Calculated properties

MgZnSeTe (I2_12_12_1), at 8 GPa
functional: HSE06
remark: without LO-TO splitting
ω_max(Γ): 334 1/cm

Sc2Cu2GeSn (P3m1)
functional: GGA-PBEsol
min. optical phonon freq. at Γ (imag. as negative): 111.1 1/cm

ScPO4 (scandium phosphate) (P2/c)
functional: r2SCAN0
calculated Eg (direct): 6.916 eV

CaZrIr2 (P4/mmm)
functional: GGA-PBEsol
min. optical phonon freq. at Γ (imag. as negative): 88.25 1/cm

DyYV2O8 (I-4m2)
functional: GGA-PBEsol
mass per unit volume: 5.065 g/cm3
mean distance to the closest neighbouring atom: 1.804 Å
a-axis length: 7.108 Å
c lattice constant: 6.246 Å
mean interatomic distance between yttrium and its 8 nearest neighbouring atoms: 2.353 Å
mean interatomic distance between dysprosium and its 8 nearest neighbouring atoms: 2.357 Å

ScTi2N3 (P-3m1)
functional: HSE06
min. optical phonon freq. at Γ (imag. as negative): 182.3 1/cm

BeZnTeS (Cm)
functional: r²SCAN
mean electronic dielectric constant ε∞: 6.529
orientationally averaged refractive index in the long-wavelength limit: 2.555

Y3Ru2Cu (P4/mmm)
functional: PET-OMat-S (machine-learned potential)
modulus of rigidity (Hill average): 35.61 GPa
VRH Young's modulus: 94.46 GPa
elastic stiffness constant C11: 164.5 GPa
elastic stiffness constant C12: 60.30 GPa
elastic stiffness constant C13: 59.84 GPa
elastic stiffness constant C33: 131.7 GPa